## pyrochlore La₂Ir₂O₇, O-site F (FO) (next to 4 La), 1 in 28
HISS results
electronic DOS in a window of about ±0.4 eV centered on the Fermi energy: 0.195 states/eV per atom

## SiBiTe₃ (R3̄, no. 148)
PET-OMAD-S+D3(BJ) (machine-learned potential) results
remark: without LO-TO splitting
top zone-centre optical mode: 481 cm⁻¹

## VFePt₂ (100) (Pmmn, no. 59), 6.4 Å film
MVS results
remark: doubtful
electronic DOS in a window of about ±0.2 eV centered on the Fermi energy: 0.839 states/eV per atom
DOS spin polarization near EF: -47.89 %
largest local spin magnetic moment μ_spin: 3.212 μ_B

## chalcopyrite magnesium silicon diphosphide, Mg-site Co (CoMg), 1 in 16
HSE06 results
cell parameter a: 5.690 Å
length of lattice vector c: 10.22 Å
mean distance between the dopant and its 4 nearest neighbours: 2.409 Å
lattice volume change on a per-atom basis: -0.591 %

## LaYGa₂ (P4/mmm, no. 123), neutral La vacancy (VLa), 32-atom cell, from the pure elements
r2SCAN+SOC results
remark: doubtful: it includes the strain energy of another functional's geometry
E_form: 1.94 eV

## Cd₅Zn₅S₈Se₂ (Cm, no. 8), neutral Zn vacancy (VZn) (site 4 of 5), 40-atom cell
r2SCAN results
remark: doubtful: the moment doesn't fit the electron count, so bands are partly filled on this k-mesh
total spin moment ms of the cell: 1.218 μ_B
largest local spin magnetic moment μ_spin: 0.226 μ_B

## AgCuAl₂S₄ (100) (I4̄2m, no. 121), 10.6 Å film
r2SCAN+D3(BJ)-ATM results
valence band maximum below the vacuum level: 6.07 eV

## HfTi2Te6 (P-31m), sheet, 4 layers
HSE06+D3(BJ) results
calculated band gap: 0.00 eV

## Cs₂Pb₂I₃Br₃ (Pmc2₁, no. 26)
PET-MAD-S 1.6 (machine-learned potential) results
heat of formation: -1.48 eV/atom

## ZrTiSn (101) (P4/nmm, no. 129), 10.6 Å film
HSE12 results
remark: doubtful: it includes the strain energy of another functional's geometry
surface energy σ: 2.16 J m-2

## MnCo₂Sn (Fm3̄m, no. 225), Mn-site Pb (PbMn), 1 in 8
AM05 results
electronic DOS in a window of about ±0.4 eV centered on the Fermi energy: 0.493 states/eV per atom
DOS spin polarization near EF: 25.56 %
total spin moment ms of the cell: 37.17 μ_B
largest local spin magnetic moment μ_spin: 3.199 μ_B

## MgCd₄ZnTe₆ (P3m1, no. 156), Cd-site Ga (GaCd) (site 3 of 4), 1 in 12
r2SCAN results
cell parameter a: 4.563 Å
length of lattice vector c: 22.52 Å
mean distance between the dopant and its 4 nearest neighbours: 2.770 Å
lattice volume change on a per-atom basis: -0.130 %

## ScTiNi (P6̄2m, no. 189)
LDA results
electronic DOS in a window of about ±0.2 eV centered on the Fermi energy: 0.764 states/eV per atom

## CsPbInBrCl₅ (P1, no. 1)
PBEsol results
ΔH_mix relative to CsPbInCl₆ (P312) and CsPbInBr₆ (P312): -0.467 meV per atom

## ScNiGa₄ (P2₁/m, no. 11), Ga-site Pb (PbGa) (2-fold site), 1 in 16
MACE-MPA-0 (machine-learned potential) results
substitutional energy: 1.32 eV

## TaFeB (P6̄2m, no. 189)
HSE06 results
electronic DOS in a window of about ±0.2 eV centered on the Fermi energy: 0.517 states/eV per atom